Calculated properties

With r2SCAN meta-GGA, we obtain for YO$_2$ (P-1, no. 2) a unit-cell edge length a of 3.720 Å, a b lattice parameter of 5.618 Å, a lattice parameter c of 6.522 Å, a crystal density of 4.987 g/cc and a ⟨d$_{NN}$⟩ of 2.032 Å. With r2SCAN meta-GGA, we obtain for Ca$_2$PI (R3m, no. 160) a unit-cell edge length a of 4.270 Å, a lattice parameter c of 23.04 Å, a crystal density of 3.259 g/cc and a ⟨d$_{NN}$⟩ of 2.982 Å. With r2SCAN meta-GGA, we obtain for ordered Ga$_{0.5}$In$_{0.5}$As$_{0.5}$Sb$_{0.5}$ (P3m1, no. 156) ((11-20) biaxial strain, ε = -0.75%) a unit-cell edge length a of 4.309 Å, a lattice parameter c of 21.10 Å, a crystal density of 5.561 g/cc, a ⟨d$_{NN}$⟩ of 2.592 Å, a minimum distance from As to its nearest neighbors of 2.448 Å and a maximum first-shell bond length around arsenic of 2.645 Å. Calculations on ZrBaN$_2$ (I-42d, no. 122) with r2SCAN meta-GGA yield a unit-cell edge length a of 6.003 Å, a lattice parameter c of 8.627 Å, a crystal density of 5.481 g/cc, a ⟨d$_{NN}$⟩ of 2.249 Å and an average bond length from Zr to its 4 closest atoms of 2.078 Å.